| Compound | Space group | System | Theory | Remark | Result |
|---|---|---|---|---|---|
| orthorhombic Ag3Sn | No. 59 | D0a with b < c < a, relaxed shear, slip plane (010), shear direction [001] | RPBE | not checked against measurements | γ_eng at τ_peak 10.5 % |
| unsupported w-ZnO(10-10) film (P6_3mc, 6 cation layers) | - | 2×1 cell, bare, 1 Be_Zn per 34 Å² cell, dopants in the outermost cation layer | r2SCAN on r2SCAN+rVV10 geometries | not checked against measurements | solution energy (taking up wurtzite BeO and giving off wurtzite ZnO) 0.116 eV per Be; change in the vacuum level difference across the slab relative to the undoped slab (surface closer to the dopants minus surface farther away) -0.11 eV |
| amorphous oxide of In and Zn in the atomic ratio 1:2 | - | O atom (bonded to 4 In; 3.35 Å from the defect) at an O vacancy holding two H (charge +2; as one H on metal and a hydroxyl; the missing O was bonded to 1 In and 3 Zn; nearest metals Zn at 1.7 Å, In at 1.9 Å, Zn at 2.2 Å, Zn at 2.7 Å and In at 3.3 Å) | HSE06 on r2SCAN geometries | such values missed their lab check; a learned potential made the glass | ¹⁷O NMR quadrupolar coupling parameter C_Q -3.09 MHz |
| amorphous In-Zn oxide (In:Zn = 5:1) | - | In atom (bonded to 6 O; 3.67 Å from the defect) at an O vacancy (charge +2; the missing O was bonded to 3 In; nearest metals In at 2.3 Å, In at 2.5 Å, In at 3.2 Å, In at 3.6 Å and In at 3.7 Å) | HSE06 on r2SCAN geometries | such values missed their lab check, which had only other elements; a learned potential made the glass; includes a lasting rearrangement of the glass | ¹¹⁵In quadrupolar coupling constant C_Q -294 MHz |
| a free-standing (001) film of 6 cation layers cut from antipolar orthorhombic (Pbca) ZrO2 | - | indexed on a 10.1 × 5.3 × 5.1 Å cell, with 2 × (O replaced by NH) on each face per 53 Å² cell | r2SCAN on r2SCAN+rVV10 geometries | not checked against measurements; sensitive to the arrangement of H | absolute vacuum-level difference between the two surfaces 0.00 eV |
| Al2O3 on Al0.25Ga0.75N(0001) | - | O atom (bonded to 2 Al at 1.83 to 1.89 Å and 1 Ga at 1.91 Å; 2.5 Å from the defect's centre; 1.0 Å into the amorphous Al2O3 from the interface at the Ga face (0001) of Al0.25Ga0.75N) at an O vacancy (charge 0; 3.0 Å into the amorphous Al2O3 from the interface at the Ga face (0001) of Al0.25Ga0.75N) in a stack | PBEsol ΔSCF on HSE06 geometries | atoms' shifts narrowly missed their lab check; one small model of the interface; the glass has partly ordered | oxygen 1s binding energy minus its average over the interior of the amorphous Al2O3 lacking the defect -0.85 eV; initial-state part of ΔEB(O 1s) w.r.t. the mean EB of interior sites in amorphous Al2O3 with the defect absent -0.10 eV; O 1s binding energy shift arising from final-state effects, relative to the average line inside the amorphous Al2O3 in the absence of the defect -0.75 eV |
| antipolar orthorhombic (Pbca) HfO2 doped with 6.25 cat.% Lu, charge-compensated by oxygen vacancies on 1.56% of the O sites | - | epitaxially strained to the (001) plane of the polar phase at 0% biaxial strain, in its own lowest-energy orientation, single Hf30Lu2O63 SQS | HSE06 on r2SCAN+rVV10 geometries | not checked against measurements | calculated energy band gap (counting any defect levels) 5.0 eV |
| the reaction Ni(CH2CHCH2)(Cp)* → Ni(Cp)* + CH2CHCH2* on Si-terminated NiSi2(111) precovered with 5.2 I per nm² | - | 1.15 nm² cell | optB88-vdW//rev-vdW-DF2 | the same calculation in rev-vdW-DF2 missed its lab check on clean surfaces' barriers; any barrier to entering the layer is left out | apparent activation barrier, referenced to the gas-phase reactant -0.53 eV |
| cubic Sc2O3 | - | fluorine on the oxygen site (FO), spin magnetic moments of 0 and 1 μB in charge states +1 and 0, respectively | HISS | from an extrapolated curve; such barriers missed their lab check, and real ones can be far lower | height of the crossing point above the initial-state minimum in the configuration coordinate diagram, electron capture at q = +1 0.08 eV; Marcus activation energy for electron capture by the defect in charge state +1 0.09 eV |
| Mo(C6H6)2* → Mo(C6H6)* + C6H6* on Mo(321) precovered with 10.8 O atoms/nm² | - | surface cell area 1.67 nm² | harmonic transition-state theory on rev-vdW-DF2 | this method missed its lab check on clean surfaces' barriers; includes a transfer of charge that depends on the cell, and is probably overstated; an adsorbed state may be short-lived; it may split as it lands; the barrier may be far too high, as the top wasn't joined to the reactant; no saddle, as the path falls straight to the products; may be too fast, as any rise to the separated fragments isn't counted | log10 kf(200 °C) in s⁻¹ -11.6; log10 kf(300 °C) in s⁻¹ -7.3; log10 kf(400 °C) in s⁻¹ -4.4 |
| bare Ir(111) | - | Cl atom (in Cl3Mo; bonded to Mo, and to Ir of the surface; one of 2 alike) of the adsorbed product of the step MoCl4* → MoCl3* + Cl* (earlier: MoCl5 dissociates at its bond to Cl), coverage 0.98 per nm² | r2SCAN ΔSCF on r2SCAN+rVV10 geometries | its lab check passed, but had no case like this; the product may have lower forms | Cl 2p3/2 core-level binding energy relative to EF (calibrated against one experimental peak) 198.37 eV |
| 3-atom tantalum cluster adsorbed on the α-cristobalite SiO2(101) surface bearing 2.4 trimethylsiloxy and 2.4 OH groups per nm² | - | lowest-lying isomer found, unreacted with the support | r2SCAN+rVV10 | this method missed its lab check; an atom lies within the surface; rests on an intact structure that is metastable against reacting with the surface | island binding energy per atom with respect to well-separated adatoms (> 0 if bound) 3.12 eV; formation energy per atom relative to the bulk metal 4.35 eV; average binding energy per atom of the supported cluster, free-atom reference (positive = bound) 3.95 eV |
| Ru(CO)5/Al-terminated RuAl(100) with an Ru precoverage of 22.3 nm⁻² | - | surface cell area 1.61 nm² | RPBE//rev-vdW-DF2 | the same calculation in rev-vdW-DF2 missed its lab check on clean surfaces; the program warned about an electronic state; an adsorbed state may be short-lived; it may split as it lands; the search may have missed a lower arrangement of the layer | adsorption energy ΔE_ads (exothermic negative) -4.15 eV; adsorption energy difference from the bare surface (positive if weaker) -3.74 eV |
| zinc-blende Si0.5Ge0.5 | - | niobium on the silicon site (NbSi), an ordered alloy, charge 0, spin 1/2, about D2d symmetry, nucleus: Si with 4 Ge at 2.39 to 2.40 Å, 3.97 Å from the atom with the most spin, mean of 8 alike | DD-PBE0 on HSE06 geometries | the isotropic part lacks core polarization | ²⁹Si a_iso -29.7 MHz; silicon-29 dipolar hyperfine coupling constant (A∥ − A_iso)/2 -1.12 MHz |
| amorphous In-Ga-Zn oxide (In:Ga:Zn = 1:1:2) | - | Ga atom (bonded to 4 O at 1.80 to 1.88 Å), defect-free, quenched sample 8 | r²SCAN | such values missed their lab check; a learned potential made the glass | C_Q(⁷¹Ga) -11.9 MHz; asymmetry ηQ of the quadrupole coupling tensor 0.89 |
| short-circuited Ru(0001)/wurtzite AlN(0001)/Ru(0001) capacitor | - | 8 cation planes thick, hcp Ru strained to fit the film, abrupt single-domain model, with 1 N added for each outermost cation at its top interface, at the bottom electrode | PBEsol on r2SCAN+rVV10 geometries | the same calculation in r2SCAN+rVV10 missed its lab check; includes any change in the interface's bonding | change in electron Schottky barrier height on polarization reversal (P away from minus toward the electrode) -0.11 eV |
| SiH4(ads) → SiH3(ads) + H(ads) on Si-terminated NbSi2(10-12), CH3-precovered at 7.8 nm⁻² | - | surface cell area 1.53 nm² | harmonic transition-state theory on r2SCAN+rVV10//rev-vdW-DF2 | the same calculation in rev-vdW-DF2 missed its lab check on clean surfaces' barriers; the surface itself rearranges; the layer rearranges into a higher form than its reference, and a lower one may exist; may include a further rebuilding of the surface | log10 kf(200 °C) in s⁻¹ 12.9; log10 kf(300 °C) in s⁻¹ 13.0; log10 kf(400 °C) in s⁻¹ 13.0; log10 of the backward rate constant in site⁻¹ s⁻¹ at 300 °C and unit coverages 7.4 |
| one W atom on free-standing monolayer 1T-HfS2 with one S vacancy in the upper face | - | - | HSE06+rVV10 on r2SCAN+rVV10 geometries | not checked against measurements; assumes that the spin changes freely | energy barrier for passing through the monolayer from its lowest-energy site 2.52 eV |
| hydroxylated anatase TiO2(001), with 4.7 terminal OH per nm² | - | C atom (in C8H19O3Ti; bonded to 3 H and C; one of 6 alike) of the adsorbed product of the step O-Ti(OtBu)3* + H2O → O-Ti(OH)(OtBu)2* + tBuOH (earlier: Ti(OtBu)4 binds at O-H and loses OtBu as tBuOH), coverage 0.78 per nm² | r2SCAN ΔSCF on r2SCAN+rVV10 geometries | its lab check passed, but had no case like this; the real surface's full reconstruction is left out; the product may have lower forms | C 1s binding energy (referenced to the vacuum level of the adsorbate-free surface, calibrated to one measured line) 290.13 eV |
| lone Pt adatom on Pt(111) capped with one pseudomorphic Ru monolayer | - | - | r2SCAN+rVV10 | this method missed its lab check on metal adatoms; the program warned about an electronic state; the slab's magnetism may be an artefact; the added element's arrangement is assumed | ΔE_ads from the free atom (negative = exothermic) -6.339 eV |
| amorphous oxide of In and Zn in the atomic ratio 2:1 | - | In atom (bonded to 5 O; 3.99 Å from the defect) at interstitial H (charge +1; as a hydroxyl; nearest metals Zn at 2.4 Å, In at 2.5 Å, In at 2.6 Å, In at 2.7 Å and Zn at 2.8 Å) | HSE06 on r2SCAN geometries | such values missed their lab check, which had only other elements; a learned potential made the glass; the sign means little, as η is near 1 | ¹¹⁵In quadrupolar coupling constant C_Q 160 MHz |
| amorphous oxide of Ga and Zn in the atomic ratio 1:1 | - | Zn atom (bonded to 4 O at 1.94 to 2.08 Å), pristine structure from quench run 3 | HSE06 on r2SCAN geometries | such values missed their lab check; a learned potential made the glass | nuclear quadrupole coupling constant C_Q of ⁶⁷Zn 13.4 MHz |
| antipolar Pbca phase of Hf0.5Zr0.5O2 with Sr and Ta substituted on 6.25% and 12.5% of the cation sites, respectively | - | stress-free, Hf13Zr13Ta4Sr2O64 SQS supercell, one configuration | GGA-PBEsol | not checked against measurements | relative energy with respect to the ferroelectric Pca2_1 phase -12.7 meV per formula unit |
| SiH3(NMe2) adsorbed on bare Ag(111) | - | coverage 0.87 per nm², intact | r2SCAN+rVV10 | - | Bader charge on the adsorbate (net, positive for electron loss) 0.02 e; work function change upon adsorption -0.75 eV |
| ordered Hf0.5Zr0.5O2 | No. 7 | magnesium on the hafnium site paired with tungsten on the hafnium site (MgHf–WHf), polar orthorhombic phase, Hf and Zr in alternate (001) planes, charge -2, spin 1, about C1 symmetry, nucleus: W with 7 O at 2.02 to 2.29 Å, part of the defect and with the most spin | DD-PBE0 on HSE06 geometries | transition-metal guests' couplings missed their lab check; the orbital term is left out, and may be large; the isotropic part lacks core polarization | axial part b of the tungsten-183 hyperfine interaction (A∥ = a_iso + 2b) 9.68 MHz |
| tetragonal ordered Ga0.5Al0.5Sb | No. 115 | rhodium on the gallium site (RhGa), ordered alloy | HSE | a lower state may be missing; unreliable, as a larger cell changes the relaxation energy greatly | structural relaxation energy after a defect of charge +1 captures an electron 0.28 eV; average phonon energy for electron capture in charge state +1 14 meV |
| a-In–Ga–Zn–O with cation ratio In:Ga:Zn = 3:2:1 | - | O atom (neighbours In at 2.11 Å (which has 5 O), In at 2.15 Å (6 O), In at 2.22 Å (6 O), In at 2.40 Å (6 O)), melt-quench model no. 7, without defects, 1 eV smearing, energy calibration from the experimental ZnO peak position | r2SCAN with half a core hole | not checked against measurements; a learned potential made the glass | O K-edge XAS peak cross-section (1st of 3 peaks) 1.16 Mb; O K-edge XANES peak height (absolute cross section, 2nd of 3 peaks) 0.95 Mb; peak absorption cross section σ_peak at the oxygen K edge (3rd peak out of 3) 0.85 Mb |
| pre-abstraction complex for Ti(CH3)Cl3 + OH → Ti(CH2)Cl3 + H2O (gas phase) | - | doublet state | PBE0-D3(BJ)//ωB97X-D3(BJ) | not checked against measurements | ΔH_298 with respect to the isolated reactants -90.9 kJ/mol |
| hexagonal BN | - | nitrogen-on-boron antisite defect (NB), at the measured lattice, charge -1, spin 1/2, about Cs symmetry, nucleus: B with 3 N at 1.43 to 1.44 Å, 2.43 Å from the atom with the most spin, mean of 2 alike | PBEsol on HSE06 geometries | a lower, rearranged state exists | isotropic component of the boron-11 hyperfine interaction 14.2 MHz; b(¹¹B) (A∥ = a + 2b) 1.86 MHz; nuclear quadrupole coupling constant of ¹¹B 3.26 MHz; spin-up minus spin-down electron count in the atom's Voronoi cell 0.012 electrons |
| amorphous oxide of Ga and Zn in the atomic ratio 5:1 | - | O atom (bonded to 3 Ga and 1 Zn; 2.51 Å from the defect) at interstitial H (charge -1; as H on metal; nearest metals Ga at 1.6 Å, Zn at 2.2 Å, Zn at 2.8 Å, Ga at 2.9 Å and Ga at 3.0 Å) | r²SCAN | not checked against measurements; a learned potential made the glass; usually not the lowest form at this charge; without the cell's charged background, about 0.2 eV higher per unit of positive charge; with the core hole its sign may differ | initial-state O 1s core-level binding energy shift relative to the O average in the defect-free film -0.14 eV; change in the atom's initial-state O 1s binding energy on introducing the defect 0.04 eV |
| F-covered AlN(0001) (3 F per 4 topmost Al) | - | C atom (in C2H5; bonded to 2 H and C, and to Al of the surface) of reacted ZnEt2 (split into C2H5Zn (on F) and C2H5 (on Al)), coverage = 1.00/nm2 | r2SCAN on r2SCAN+rVV10 geometries | the slab has an unscreened polarization field; other products may be lower | Q_Bader of C (ground state) -0.67 e; Bader charge on core-ionised C, counting the hole's positive charge -1.31 e; increase in the adsorbate's Bader electron population with the core hole (an overestimate of the charge transfer) 0.20 |
| amorphous Al2O3 with 7.2 F atoms/nm² | - | C atom (bonded to H, 2 C and Co; one of 5 alike) of intact adsorbed CoCp(CO)2, coverage = 0.90/nm2 | HSE06 ΔSCF on r2SCAN+rVV10 geometries | not checked against measurements; one small patch, and a learned potential made the glass; the surface is metastable, as it has a lower form; a bond of the surface opens | core-level C 1s binding-energy shift (relative to C bonded to H, 2 C and Co in gaseous CoCp(CO)2) 0.23 eV |